lanthanum copper oxyselenide in P4/nmm, tetragonal; PBEsol; hole mass (harmonic mean over directions): 0.539 m_e [experiment: LaCuOSe (P4/nmm): hole mass 1.6 m_e (1.7e+21 carriers per cm³, 298 K, Mg-doped, degenerate p-type, epitaxial film, free-carrier absorption)]
ZrSnN2 in Ima2, orthorhombic; PBE; hole mass (harmonic mean over directions): 0.637 m_e
BST50 in Fm-3m, cubic, [111] axis strained uniaxially by -3%; PBEsol (remark: doubtful); hole mass (harmonic mean over directions): 1.081 m_e
Mo3WTe8 in Pmm2, orthorhombic, (010)-plane biaxial strain: -1.6%; TASK; hole mass (harmonic mean over directions): 0.674 m_e
SnGe3O8 in C2/m, monoclinic, uniaxially strained by +1% along [001], zero transverse strain; RPBE; hole mass (harmonic mean over directions): 1.397 m_e
In4GaP5 in Imm2, +3% uniaxial strain along [001]; PBE; hole mass (harmonic mean over directions): 0.080 m_e; energy relative to the unstrained cell: 4.455 meV/atom; uniaxial stress, positive in tension: 1.931 GPa
sodium carbonate in C2/m, monoclinic, (001)-plane biaxial strain: +3%; mBJ (remark: doubtful); hole mass (harmonic mean over directions): 5.210 m_e
Ge4S2SeTe in Cm, monoclinic; LDA; hole mass (harmonic mean over directions): 0.529 m_e
CaPbZrTiO6 in Aem2; LDA (remark: doubtful); hole mass (harmonic mean over directions): 3.063 m_e
La4O3S3 in P2/m, monoclinic, pressure: 3 GPa; PBEsol+D3(BJ) (remark: doubtful); hole mass (harmonic mean over directions): 0.604 m_e
PbLiBr3 in Pm-3m, cubic; PBEsol; hole mass (harmonic mean over directions): 0.127 m_e; shear modulus (Hill average): 6.58 GPa; Young's modulus (Hill average): 17.94 GPa; elastic constant C11: 53.59 GPa; elastic constant C12: 5.76 GPa
strontium peroxide in I4/mmm, tetragonal, in the BaO2 lattice; optB88-vdW; hole mass (harmonic mean over directions): 2.475 m_e
Al3GaN4 in Cm, monoclinic, (001)-plane biaxial strain: +0.5%; PBE+D3; hole mass (harmonic mean over directions): 0.731 m_e; energy relative to the unstrained cell: 0.604 meV/atom; mean in-plane stress, positive in tension: 1.832 GPa
Cd3BeS2Se2 in P3m1, trigonal, biaxially strained by +1% in the (11-20) plane, cell otherwise fixed; PBEsol; hole mass (harmonic mean over directions): 0.343 m_e; energy relative to the unstrained cell: 1.730 meV/atom; mean in-plane stress, positive in tension: 1.391 GPa
Ti2CaBaO6 in I-42m, tetragonal; PBEsol (remark: doubtful); hole mass (harmonic mean over directions): 1.229 m_e
ZrHfCaBaO6 in I-4, tetragonal, (100)-plane biaxial strain: +1%; PBEsol; hole mass (harmonic mean over directions): 1.261 m_e; energy relative to the unstrained cell: 2.627 meV/atom; mean in-plane stress, positive in tension: 3.237 GPa